1. columbium (space group Im-3m, no. 229), Sc_Nb at the unstable stacking fault along the 1/2[1-11] slip path on (110): RPBE on r2SCAN geometries (remark: not checked against measurements) segregation energy (on the site nearest the fault plane, negative if bound) -0.269 eV